First-principles data

Q: What does TASK give for Mo_Bi in rhombohedral double perovskite TaBiBa2O6 (substitution level 1/4)?
A: The net spin moment of the cell is 3.008 μB and the largest spin moment on one atom is 2.554 μB.